Computed values

chalcopyrite copper aluminum ditelluride by r²SCAN -> magnetic moment per atom 0.00 Bohr magnetons per atom
Ti$_2$ErNaO$_6$ [Pmc2$_1$] by r2SCAN+rVV10 (remark: 4f moments left out) -> magnetic moment per atom 0.00 Bohr magnetons per atom
Hg$_2$Mg [I4/mmm] by r²SCAN -> magnetic moment per atom 0.00 Bohr magnetons per atom
BeCaTe$_2$ [I-42d] by r²SCAN -> magnetic moment per atom 0.00 Bohr magnetons per atom
InScS$_3$ [Cmc2$_1$] by r²SCAN -> magnetic moment per atom 0.00 Bohr magnetons per atom
MoF3 [R-3c] by r2SCAN+U -> magnetic moment per atom 0.00 Bohr magnetons per atom
Fe$_7$Ge$_4$ [Cmcm] by r²SCAN (remark: the magnetic order is undecided) -> magnetic moment per atom 1.14 Bohr magnetons per atom
PbIn$_2$Se [I-42d] by r2SCAN+rVV10 -> magnetic moment per atom 0.00 Bohr magnetons per atom
silicon monoselenide [P2$_1$/c] by r2SCAN+rVV10 -> magnetic moment per atom 0.00 Bohr magnetons per atom
Zn$_2$Ni$_6$C [P4/mmm] by r²SCAN (remark: the magnetic order is undecided) -> magnetic moment per atom 0.00 Bohr magnetons per atom
ilmenite-type zinc metagermanate [R-3] by r2SCANh -> magnetic moment per atom 0.00 Bohr magnetons per atom
DySb3S6 [P21/m] by r2SCAN+rVV10 (remark: 4f moments left out) -> magnetic moment per atom 0.00 Bohr magnetons per atom
VZn$_2$BiO$_6$ [P-1] by r²SCAN -> magnetic moment per atom 0.00 Bohr magnetons per atom
Be$_3$CoMo$_2$ [P6$_3$/mmc] by r²SCAN -> magnetic moment per atom 0.00 Bohr magnetons per atom
epsilon-silver vanadium oxide by HSE06 -> magnetic moment per atom 0.00 Bohr magnetons per atom
Al$_4$Y$_2$Sr$_6$O$_{15}$ [C2] by r2SCANh -> magnetic moment per atom 0.00 Bohr magnetons per atom
Rh$_5$LaAs$_2$ [Immm] by r²SCAN -> magnetic moment per atom 0.00 Bohr magnetons per atom
PdCaLi [Pnma] by r²SCAN -> magnetic moment per atom 0.00 Bohr magnetons per atom
rock-salt KBr [Fm-3m] by r2SCAN+rVV10 -> magnetic moment per atom 0.00 Bohr magnetons per atom
IrRhTb$_2$ [Fm-3m] by r²SCAN (remark: 4f moments left out) -> magnetic moment per atom 0.00 Bohr magnetons per atom
wolframite-type magnesium tungstate by r²SCAN -> magnetic moment per atom 0.00 Bohr magnetons per atom
SrCuP [P63/mmc] by r²SCAN -> magnetic moment per atom 0.00 Bohr magnetons per atom
Hf$_3$PN [Cmcm] by r²SCAN -> magnetic moment per atom 0.00 Bohr magnetons per atom
Ir$_2$Y$_6$O [C2/m] by r²SCAN -> magnetic moment per atom 0.00 Bohr magnetons per atom